{"compound": "CaO", "expt.": "refractive index 1.837 (lime, cubic, at 589 nm)", "method": "HSE06+BSE", "exciton binding energy (lowest direct state) [eV]": 0.482, "photon energy of the first optically allowed exciton resonance [eV]": 5.150, "n(589 nm) with excitonic effects": 2.024}
{"compound": "monoclinic Ca2SrBaO8", "space_group": "C2/m, No. 12", "method": "DFT (PBEsol)", "highest Gamma-point phonon wavenumber of the calculated cell [cm⁻¹]": 949.9}
{"compound": "orthorhombic Nb5Hf", "space_group": "Cmmm, No. 65", "method": "HSE06 hybrid DFT", "average volume per atom [Å³/atom]": 18.6}
{"compound": "Mg5STe4", "space_group": "I-4", "method": "HSE06 hybrid DFT", "remark": "without LO-TO splitting", "highest-frequency Γ mode without LO–TO splitting [cm⁻¹]": 305}
{"compound": "trigonal Zn4Cd4S5Se3", "space_group": "P3m1, No. 156", "method": "DFT-LDA", "average volume per atom [Å³/atom]": 22.5}
{"compound": "tetragonal Li2RbCsS2", "space_group": "P4mm, No. 99", "method": "r2SCAN meta-GGA", "remark": "doubtful", "conduction-band effective mass [m_0]": 0.52}
{"compound": "orthorhombic Ta3P5", "space_group": "Cmcm, No. 63", "method": "DFT (PBEsol)", "enthalpy of formation [eV per atom]": -0.36}
{"compound": "trigonal SnSiGe2", "space_group": "P3m1, No. 156", "system": "uniaxial strain ∥ [1-100]: +4.5%, transverse dimensions constant", "method": "r2SCAN meta-GGA", "E(ε) − E(0) [meV atom⁻¹]": 18.95, "uniaxial normal stress (compression negative) [GPa]": 5.170}
{"compound": "tetragonal AlGaIn2As4", "space_group": "I-4, No. 82", "method": "PET-OMat-S+D3(BJ) (machine-learned potential)", "average volume per atom [Å³/atom]": 25.5}
{"compound": "trigonal GaInTe2", "space_group": "P3m1, No. 156", "method": "HSE06+D3(BJ)", "theoretical minimum vertical band gap [eV]": 0.896}
{"compound": "rhombohedral AlAuF6", "space_group": "R-3, No. 148", "system": "using the CuAlF6 cell parameters", "method": "PBEsol+D3(BJ)", "remark": "doubtful: a missing or small moment may come from starting with too little spin, or none", "density of electronic states g(E) within roughly 0.2 eV on either side of the Fermi level [states/eV per atom]": 1.334}
{"compound": "CuGaSeTe", "space_group": "I212121", "system": "+1.6% biaxial strain in the (100) plane", "method": "PET-OMat-S+D3(BJ) (machine-learned potential)", "E(ε) − E(0) [meV atom⁻¹]": 2.352, "mean biaxial stress (tension positive) [GPa]": 0.984}
{"compound": "tetragonal Ag2TiSb", "space_group": "P4/mmm, No. 123", "method": "BLYP", "average volume per atom [Å³/atom]": 20.4}
{"compound": "tetragonal Ru2TiMg", "space_group": "P4/mmm, No. 123", "method": "DFT (PBEsol)", "enthalpy of formation [eV per atom]": -0.29}
{"compound": "tetragonal CoRh4", "space_group": "I4/m, No. 87", "method": "r2SCAN meta-GGA", "average volume per atom [Å³/atom]": 13.3}
{"compound": "monoclinic In4Ti3ZrSc4", "space_group": "C2/m, No. 12", "method": "PBEsol+DMFT", "theoretical VBM–CBM gap [eV]": 0.00}